Task: estimate the ωB97X-D3(BJ) result for gaseous LaI3⁺ (doublet, rearranged, cation of: lanthanum triiodide).
Answer: minimum interatomic separation between La and I 2.813 angstrom

Q: What does ωB97X-D3(BJ) give for gaseous LaI2(OH)⁺ (doublet, rearranged, cation of: hydroxodiiodolanthanum)?
A: The minimum interatomic separation between La and I is 2.976 angstrom and the La–O separation is 2.073 angstrom.